First-principles data

Crystal, Case, Method, Remark, Result
otherwise H-saturated Si(110) surface, "band of the antisymmetric Si-H stretch of SiH3 bonded to Si (one mode per cell) at the reacting site after the step Si2H6(g) → Si2H5* + H* (at two bonded surface atoms (bare Ge and bare Ge)), A_cell = 1.3 nm²", DFT-PBEsol, the product may have lower forms, ω_harm 2158 cm⁻¹
alpha-quartz silicon(IV) oxide, "complex of the H interstitial and P replacing Si (Hᵢ–P_{Si}), charge 0, C1 symmetry, local vibrational mode: the 4th highest of 6, in a phonon gap", DFT (r2SCAN), "its lab check passed, but had no case like this", harmonic vibrational wavenumber 1018 cm⁻¹